Calculated properties

Q: What does ωB97X-D3(BJ) give for the product complex of the gas-phase reaction Hf(N(CH3)2)4 + C6H5OH → Hf(OC6H5)(N(CH3)2)3 + HN(CH3)2 (singlet; second reactant: a molecular model of a phenolic hydroxyl; surface modeled: an oxidised carbon mask, or a resist)?
A: The hydrogen–nitrogen distance for the bond that the reaction forms is 1.02 Å and the Mayer bond order (MBO) of the H–N bond created during the reaction is 0.95.

Task: estimate the ωB97X-D3(BJ) result for the gas-phase reaction Mo(CO)5 + Si(NH2)4 → MoH(NHSi(NH2)3)(CO)5 (second reactant: a molecular model of an amino group; surface modeled: silicon nitride) (remark: the path may end in a higher isomer of the product).
Answer: H···N distance for the cleaved bond in the product 3.71 Å and Mayer's bond order for the new molybdenum-hydrogen bond in the reaction product 0.67

Q: What does ωB97X-D3(BJ) give for the transition state of the gas-phase protolysis SiH(N(CH3)2)3 + PH3 → CH3N(CH3)SiH(PH2)N(CH3)CH3 + HN(CH3)2 (along the singlet reaction coordinate)?
A: The forming H–N bond length is 1.07 Å and the BO_Mayer(H–N) of the forming bond is 0.74.

Q: What does ωB97X-D3(BJ) give for the transition state of the gas-phase protolysis Ni(Me-amd)2 + N2H4 → Ni(Me-amd)(NH2NH) + HMe-amd (singlet path; HMe-amd: N,N'-dimethylacetamidine, Me-amd: N,N'-dimethylacetamidinate)?
A: The forming H–N bond length is 1.23 Å and the BO_Mayer(H–N) of the forming bond is 0.54.